DFT results

r²SCAN+rVV10 run on clean Ru(0001), full inhibitor layer of 1,2-ethanedithiol (bound by ethanedithiol → C2H5S2* + ½ H2), 3.2 molecules per nm² in a 1.57 nm² surface cell finished: mean S–Ru bond distance between adsorbate and surface = 2.37 angstrom, mean net Bader charge of the largest adsorbed fragment per molecule = -0.50 e, Δμz of the cell relative to the uninhibited surface, with z along the outward normal and positive meaning positive end outward = 2.31 e Å